DFT results

r²SCAN+rVV10 run on RuAl(110) + 16.0 S/nm² (adsorbed on the bare surface), simulation cell with a 1.00 nm² cross-section parallel to the surface (remark: a rebuilt layer, which a real surface needn't reach; from a provisional projection; r2SCAN+rVV10's magnetism here may be an artefact) finished: bond-averaged S-Ru ICOHP for added S atoms with Ru coordination number 5 = -2.54 eV, average S–Ru ICOBI of added S atoms coordinated to 5 Ru = 0.38